With HSE06 on r2SCAN geometries, we obtain for an In atom (neighbours O at 2.10, 2.12, 2.13, 2.31 and 2.41 Å; H at 1.82 Å; nearest metal Zn at 3.11 Å; 1.82 Å from the defect) at interstitial H (charge -1; as H on metal; nearest metals In at 1.8 Å, In at 2.0 Å, In at 2.9 Å, In at 2.9 Å and In at 3.0 Å) in amorphous indium-zinc oxide (1:1 In:Zn) (remark: such values missed their lab check, which had only other elements; a learned potential made the glass; usually not the lowest form at this charge) a quadrupole coupling C_Q of ¹¹⁵In of 342 MHz and a field-gradient asymmetry η of 0.53. With ωB97X-D3(BJ), we obtain for the gas-phase insertion Al(CH3CH(CH3)O)(CH3)2 + SiH2 → Al(CH3CH(CH3)O)(SiH2CH3)(CH3) a Al-C distance (broken bond, in the product) of 3.68 Å, a Al-C Mayer bond order (broken bond, in the product) of 0.00, a Al-Si distance (new bond in the product) of 2.45 Å, a Al-Si Mayer bond order (new bond in the product) of 0.92, a Si-C distance (new bond in the product) of 1.89 Å and a Si-C Mayer bond order (new bond in the product) of 1.10. Calculations on an O atom (bonded to 2 In and 2 Ga; 3.67 Å from the defect) at interstitial H (charge -1; as H on metal; nearest metals Zn at 1.7 Å, Ga at 1.7 Å, Zn at 2.7 Å, Ga at 3.2 Å and Ga at 3.2 Å) in amorphous InGaZnO4 with DFT (r2SCAN) (remark: not checked against measurements; a learned potential made the glass; usually not the lowest form at this charge; without the cell's charged background, about 0.2 eV higher per unit of positive charge; with the core hole its sign may differ) yield an initial-state O 1s binding-energy shift (relative to its element's mean in the defect-free film) of -0.34 eV and an initial-state O 1s binding-energy shift (relative to the same atom without the defect) of -0.48 eV. Calculations on the reaction W(CH2)* → W* + CH2* on Si-terminated tetragonal WSi2(112) with harmonic transition-state theory on optB88-vdW//rev-vdW-DF2 (remark: the same calculation in rev-vdW-DF2 missed its lab check on barriers) yield a log10 of the forward rate constant in s⁻¹ (200 °C) of -1.2, a log10 of the forward rate constant in s⁻¹ (300 °C) of 1.3 and a log10 of the forward rate constant in s⁻¹ (400 °C) of 3.0. Calculations on the product complex (PC) for the abstraction WO2Cl2(g) + SiH3(g) → WO2Cl(g) + SiH3Cl(g) (doublet) with ωB97X-D3(BJ) yield an entropy at 298 K and 1 bar relative to the separated reactants of -136.3 J/(mol K), a total Hirshfeld charge on the first reactant's atoms of -0.22 e and a net spin population on the first reactant's atoms of 0.97. Calculations on the removal of one surface atom as InCl3(g) on InP(110) + 12.2 Cl/nm² (adsorbed on the bare surface) (1.47 nm² cell) with RPBE//r2SCAN+rVV10 (remark: not checked against measurements; a rebuilt layer, which a real surface needn't reach; an upper bound) yield a removal energy (at the easiest site found, with any ligands taken from the surface) of -0.60 eV. Calculations on Sc_Al in AlSc (#221) with PBEsol + defect scattering theory (remark: not checked against measurements; may not be converged with the cell's size; it's magnetic in only some functionals) yield a residual resistivity in the dilute limit of 20.5 μΩ cm per at.%. Calculations on the aqueous oxidation of the Si-H bond of Si(SiH3)(NH2)(OH)-H (a cluster model of silicon with nitrogen) by H2O2 (3 further explicit waters, etchant at 1 mol/L, multistep oxidation) with DLPNO-CCSD(T)/CBS//B3LYP-D4 plus ωB97M-V/SMD solvation (remark: this method missed its lab check) yield a Gibbs energy of the product complex relative to the separated reactants (25 °C) of -437.7 kJ/mol. With DFT (r2SCAN), we obtain for a freestanding 1.18 nm (111) film of ScAl3 (#221) (5 atomic layers, with 3.5 O atoms/nm² adsorbed in an ordered layer on the top face) (remark: not checked against measurements) an adsorption energy per O atom (against ½ O2, negative if bound, without zero-point energy) of -4.84 eV. Calculations on the v_O-S_O associate in α-quartz SiO2 (net spin 1 μB at charge -1 and 0 μB at charge -2, in a metastable form at charge -2) with hybrid DFT (HSE06) (remark: the same atoms are lower as another defect; one charge would lose its carrier to a band; such energies were too low in their lab check) yield a vertical photoionization energy (electron release from charge -2) of 2.05 eV and a vertical emission energy if radiative (hole capture at charge -2) of 5.77 eV. With HSE06 (partly with r2SCAN force constants) + T-matrix and Boltzmann transport, we obtain for W_Ga in monoclinic Ga2O3 (octahedral Ga site, charge +3, no free-carrier scattering, 1e20 defects/cm³) (remark: the same calculation in r2SCAN missed its lab check on dopants that give free carriers; the defect's scattering is probably a little low; the change in the bonds probably reaches beyond the atoms calculated) a mean phonon-defect scattering rate (1.5 THz) of 440 ns⁻¹, a mean phonon-defect scattering rate (2 THz) of 180 ns⁻¹, a mean phonon-defect scattering rate (3 THz) of 170 ns⁻¹, a mean phonon-defect scattering rate (4 THz) of 140 ns⁻¹ and a mean phonon-defect scattering rate (6 THz) of 130 ns⁻¹. With ωB97M-V/SMD//B3LYP-D4 with 12 explicit outer waters and a learned potential's vibrations, we obtain for the aqueous conversion of [Co(CH2N5)(OH)(H2O)3] (trigonal bipyramidal, quartet, ligand bound by 1 ring N) to [Co(CH2N5)(OH)(H2O)4] (octahedral, quartet, ligand bound by 1 ring N) (balanced by liquid water; ligand, in any protonation state: 5-aminotetrazolate) (remark: not checked against measurements; unsure by about 10 kJ/mol) a standard Gibbs energy change at 25 °C of 4.0 kJ/mol. With harmonic transition-state theory on r2SCAN+rVV10//rev-vdW-DF2, we obtain for the reaction Mo((CH3)3CN)(N(CH3)2)* → Mo(N(CH3)2)* + (CH3)3CN* on Mo(321) (remark: the same calculation in rev-vdW-DF2 missed its lab check on barriers; a ligand is bound by another atom than usual) a log10 of the forward rate constant in s⁻¹ (200 °C) of 4.7, a log10 of the forward rate constant in s⁻¹ (300 °C) of 6.2 and a log10 of the forward rate constant in s⁻¹ (400 °C) of 7.2. With LAK ΔSCF on r2SCAN geometries, we obtain for an O atom (neighbours Ga at 1.86 Å (which has 4 O), In at 2.15 Å (6 O), In at 2.20 Å (6 O), In at 2.32 Å (7 O)) in non-crystalline In–Ga–Zn oxide with [In]:[Ga]:[Zn] = 10:1:1 (defect-free, quenched sample 1) (remark: not checked against measurements; a learned potential made the glass) a core-level O 1s binding-energy shift (relative to its element's mean in the defect-free film) of -0.13 eV. Calculations on the gas-phase dissociation NiCl2(OH2) → NiCl2 + H2O with PBE0-D3(BJ)//ωB97X-D3(BJ) (remark: not checked against measurements) yield a bond dissociation energy at 0 K of 0.73 eV. With PBE0-D3(BJ), we obtain for the gas-phase reaction Ti(CH3CH(CH3)O)4 → Ti(CH3CH(CH2)O)(CH3CH(CH3)O)2 + CH3CH(CH3)OH (remark: the same calculation in ωB97M-V missed its lab check on main-group barriers; the saddle lies below the separated products) an activation enthalpy at 298 K (one step) of 192.6 kJ/mol and an activation entropy at 298 K and 1 bar (one step) of -27 J/(mol K). Calculations on a substrate-free ZrO2 film 7 cation layers thick, cut parallel to the (001) plane of the monoclinic P21/c crystal (bare) with r2SCAN+rVV10 (remark: the same calculation in HSE06 missed its lab check; the k-mesh can miss a band edge) yield an ionisation energy (from the bulk band edge, mean of both faces) of 7.60 eV. With rev-vdW-DF2, we obtain for POF3(a) → PF2O(a) + F(a) on the Rh(211) facet a P-F distance in the transition state (breaking bond) of 1.93 Å, a magnitude of the transition state's imaginary frequency (rigid slab) of 116 cm-1, a net Bader charge on the adsorbate in the transition state of -0.94 e and a zero-point correction to the forward barrier of -0.04 eV. With PBE0-D3(BJ) on r2SCAN+rVV10 geometries, we obtain for the reaction Zn-O + H2O → Zn-OH + H-O of one molecule with one Zn-O bond in a-Zn2SiO4 (at one 1.9 Å bond picked as typical, with the attacked Zn bonded to 4 O, and the leaving O to 1 Si and 2 Zn at angles of 113° and 119° to the bond) (remark: not checked against measurements; a learned potential made the glass; other bonds change too; the search is unsure in glasses with a metal; includes a lasting rearrangement of the glass) an energy of the molecule beside the bond before it reacts (relative to the free gas and the empty glass) of 0.04 eV. With DFT-PBEsol, we obtain for polar orthorhombic (Pca21) ZrO2 with Al on 12.5% of the cation sites and Ta on 12.5% of the cation sites (stress-free, one quasi-random Zr24Al4Ta4O64 cell) (remark: not checked against measurements) a lattice constant a of 5.285 Å, a lattice constant b of 4.970 Å and a lattice constant c of 5.029 Å. Calculations on the reaction Al(EtCp)Cl2* → Al(EtCp)Cl* + Cl* on Al/Ni-terminated NiAl(110) with rev-vdW-DF2 yield a Al-Cl distance in the transition state (breaking bond) of 3.31 Å, a magnitude of the transition state's imaginary frequency (rigid slab) of 28 cm-1, a net Bader charge on the adsorbate in the transition state of -0.43 e and a zero-point correction to the forward barrier of -0.01 eV. Calculations on the gas-phase reaction WMe6 + NH3 → WMe5(NH2) + CH4 with PBE0-D3(BJ) (remark: not checked against measurements) yield a reaction enthalpy at 298 K of -87.6 kJ/mol and a reaction entropy at 298 K and 1 bar of 3 J/(mol K). Calculations on the gas-phase dissociative ionization e⁻ + ScCl2(NHMe) → ScCl2⁺ + NHMe + 2 e⁻ with CCSD(T)//ωB97X-D3(BJ) (remark: not checked against measurements) yield a thermochemical threshold energy at 0 K of 11.41 eV. Calculations on gas-phase NH2⁺ formation via e⁻ + VO(NH2)3 → VO(NH2)2 + NH2⁺ + 2e⁻ with r2SCAN-D4//ωB97X-D3(BJ) (remark: not checked against measurements) yield a thermochemical threshold energy at 0 K of 14.30 eV.